compound  system  functional  remark  min. d(Cl–Mo), adsorbate Cl to surface Mo [Å]  largest Si-Cl bond length change, adsorbed minus free molecule [Å]  largest Si-H bond length change, adsorbed minus free molecule [Å]
SiHCl<sub>3</sub> on the bare molybdenum (110) surface  coverage 0.89 per nm², intact  r2SCAN+rVV10  at best metastable, as a reacted form is lower in r2SCAN+rVV10  2.77  0.018  0.003